Calculations on InZnBa3 (space group P21/c) with r²SCAN yield a mean Bader charge (Ba) of 0.89 e, a mean Bader charge (Zn) of -1.30 e and a mean Bader charge (In) of -1.36 e. With r2SCAN+rVV10, we obtain for C15H13FO2 (space group P-1) a hole mass (at 15° from [111]) of 3.3 m_e, a hole mass (at 22° from [1−11]) of 4.6 m_e and a hole mass (at 6° from a) of 31 m_e. Calculations on HfNb3S6 (space group P6322) with r²SCAN yield a nearest neighbours (Nb–S) of 2.49 Å and a nearest neighbours (Hf–S) of 2.54 Å. Calculations on cesium tetraperoxotantalate(V) (space group I-42m) with r²SCAN yield an electrons per atom (filled shells, Cs 5p) of 5.9, a band centre from the valence band top (filled shells, Cs 5p) of -7.22 eV, an electrons per atom (filled shells, Ta 5d) of 2.2, a band centre from the valence band top (filled shells, Ta 5d) of -3.62 eV, an electrons per atom (filled shells, O 2p) of 4.5 and a band centre from the valence band top (filled shells, O 2p) of -3.22 eV.